Simulation summary

formula	theory	V/N [Å^3/atom]
NaCl-type strontium telluride	DFT-LDA	34.9